First-principles data

CrThN2 in P4/mmm by r2SCAN => density 9.84 g/cm³, energy above competing phases 51 meV/atom, cohesive energy 6.12 eV/atom, states at Fermi level 0.55 per eV per atom
beta-NaVO3 by r2SCAN => density 2.96 g/cm³, energy above competing phases 10 meV/atom, cohesive energy 5.35 eV/atom [observed: density = 2.92 g/cm³ (β, metamunirite, calculated from unit cell, X-ray)]
Ag4Au3Ga in I4/mmm by r²SCAN+rVV10 => density 13.44 g/cm³, energy above competing phases 36 meV/atom, cohesive energy 3.46 eV/atom, states at Fermi level 0.23 per eV per atom
PbY2Te4 in C2/m by r²SCAN+rVV10 => density 5.91 g/cm³, energy above competing phases 41 meV/atom, cohesive energy 4.42 eV/atom
Ge2Te in Cmcm by r²SCAN+D4 => density 5.39 g/cm³, energy above competing phases 46 meV/atom, states at Fermi level 0.105 per eV per atom
U2Rh12Si7 in P-3 by r2SCAN => density 10.14 g/cm³, energy above competing phases 7 meV/atom, cohesive energy 6.10 eV/atom, states at Fermi level 0.31 per eV per atom
PbUO4 in Pbcm by r2SCAN => density 9.20 g/cm³, energy above competing phases -54 meV/atom, cohesive energy 5.95 eV/atom
Heusler Co2VAl by r2SCAN => density 6.95 g/cm³, energy above competing phases -81 meV/atom, cohesive energy 4.87 eV/atom, states at Fermi level 0.28 per eV per atom